Within LDA, P42/nmc tetragonal Hf0.5Zr0.5O2, Sm on 12.5% of cation sites, compensating O vacancies on 3.12% of O sites (no applied stress, one SQS realization with cell contents Hf14Zr14Sm4O62) (remark: not checked against measurements; the tetragonal cell is distorted, and is tetragonal only on average; nearer to cubic than to tetragonal) is found to have a min(apc, bpc, cpc) of 5.080 Å, a pseudocubic lattice parameter bpc, with apc ≤ bpc ≤ cpc of 5.091 Å and a longest pseudocubic lattice constant of 5.092 Å.
Within PBEsol on r2SCAN geometries, an Ag_Si center in NiSi (#62) (remark: not checked against measurements) is found to have a defect formation energy of dissolved Ag, chemical potentials fixed by bulk Ag and bulk Si of 1.98 eV.
Within ωB97X-D3(BJ), the reactant complex of the gas-phase oxidative addition Ir(MeCp) + SiH2Cl2 → Ir(SiH2Cl)(MeCp)Cl (S = 1) is found to have a molar entropy at 298 K and 1 bar referenced to the isolated reactants of -150.4 J/(mol K), a sum of Hirshfeld charges on the atoms of the first reactant of 0.04 e and a fragment spin population of reactant 1 of 1.98.
Within r2SCAN, an O atom (bonded to 2 In and 1 Ga; 3.92 Å from the defect) at interstitial H (charge -1; as H on metal; nearest metals Ga at 1.6 Å, In at 1.9 Å, Ga at 2.7 Å, In at 2.9 Å and Ga at 3.0 Å) in amorphous indium gallium oxide with an atomic In:Ga ratio of 1:1 (remark: such values missed their lab check; a learned potential made the glass; usually not the lowest form at this charge) is found to have a ¹⁷O NMR quadrupolar coupling parameter C_Q of 3.06 MHz and an electric field gradient asymmetry parameter of 0.48.